Within r2SCAN ΔSCF on r2SCAN+rVV10 geometries, a C atom (bonded to 2 H, N and C; one of 4 alike) of intact adsorbed Hf(NEtMe)4 on amorphous Al2O3 with 7.2 OH per nm² (coverage 0.45 per nm²) (remark: its lab check passed, but had no case like this; one small patch, and a learned potential made the glass; the surface is metastable, as it has a lower form; at best metastable, as a reacted form is lower) is found to have a C 1s core ionization energy (relative to the vacuum level of the surface with no adsorbate, calibrated using one experimental peak) of 290.59 eV.
A C atom (in CH3O3Zn; bonded to 3 H and O) of the adsorbed product of the step O-ZnMe* + O3 → O-Zn(OOOMe)* (earlier: ZnMe2 binds at O-H and loses Me as CH4) on hydroxylated α-cristobalite SiO2(101) (single silanols, 4.9 OH/nm²) (surface coverage 0.61 nm⁻²) was studied in PBEsol ΔSCF on r2SCAN+rVV10 geometries (remark: its lab check passed, but had no case like this; the product may have lower forms), where its C 1s core ionization energy (relative to the vacuum level of the surface with no adsorbate, calibrated using one experimental peak) equals 292.40 eV.
A C atom (in C6O5W; bonded to W, and to N of the surface) of reacted W(CO)6 (split into C6O5W (on Al and N) and O (on Al)) on pristine AlN (10-10) facet (surface coverage 1.08 nm⁻²) was studied in r2SCAN ΔSCF on r2SCAN+rVV10 geometries (remark: its lab check passed, but had no case like this; other products may be lower; less sure, as electrons probably drifted into a level that the hole pulls down), where its C 1s core ionization energy (relative to the vacuum level of the surface with no adsorbate, calibrated using one experimental peak) equals 290.40 eV.
Within PBEsol ΔSCF on r2SCAN+rVV10 geometries, a C atom (in C2H5; bonded to 2 H and C, and to Zn of the surface) of reacted GaEt3 (split into C4H10Ga (on O) and C2H5 (on Zn)) on ZnO(0001) (wurtzite, hydroxylated, 5.6 bridging OH/nm²) (surface coverage 0.92 nm⁻²) (remark: its lab check passed, but had no case like this; the slab has an unscreened polarization field; the slab's own field lowers the top's lines by roughly 0.2 eV against the substrate's; other products may be lower) is found to have a C 1s core ionization energy (relative to the vacuum level of the surface with no adsorbate, calibrated using one experimental peak) of 286.45 eV.